- Th2B2C3 (space group Pnnm): r2SCAN+SOC (remark: The undoped crystal's own electrons and holes change the coefficient by 10 μV/K or more up to 10²¹ per cm³ at 300 K, up to 10²¹ at 600 K and up to 10²¹ at 900 K, and the second set's often at heavier doping and lower temperature too. Those values, of which some even have their sign reversed, hang on the overlap, and on giving electrons and holes the same relaxation time. r2SCAN can close a real gap. HSE06 gives these bands no gap) intrinsic carrier concentration at 300 K 1.4e+21 cm⁻³, intrinsic carrier concentration at 600 K 1.5e+21 cm⁻³, intrinsic carrier concentration at 900 K 1.6e+21 cm⁻³
- AuSiP (space group R3m): r2SCAN+SOC (remark: The undoped crystal's own electrons and holes change the coefficient by 10 μV/K or more up to 10¹⁹ per cm³ at 900 K, and the second set's often at heavier doping and lower temperature too. Those values hang on the gap, and on giving electrons and holes the same relaxation time. r2SCAN usually makes a gap too narrow. HSE06 gives these bands a gap of 1.34 eV) intrinsic carrier concentration at 600 K 8.5e+15 cm⁻³, intrinsic carrier concentration at 900 K 4.2e+17 cm⁻³